{"compound": "Cl solutes at the symmetric Σ3 (111)[1-10] tilt boundary in bcc Mo", "system": "1.45 at/nm² of solute", "method": "r²SCAN", "remark": "this method missed its lab check", "energy change on moving the solute from its most stable bulk Mo site to the most stable segregation site (negative if bound) [eV]": -1.93}